First-principles data

| compound | case | method | remark | equilibrium charge state for EF = E_VBM of a-ZrO2 [e] | stable charge q with the Fermi energy at the amorphous ZrO2 conduction-band edge [e] |
|---|---|---|---|---|---|
| H-decorated O vacancy near the interface of amorphous ZrO2 on amorphous Al2O3 | 0.6 Å into the a-ZrO2 from interface 1 | DFT-HSE06 | one site in one model; shallow levels aren't counted; the passivant doesn't stay bonded at the defect; a nearby site is lower; a lower state of another sort isn't counted; includes a wider rearrangement of the stack; its depth differs with its charge | 3 | -1 |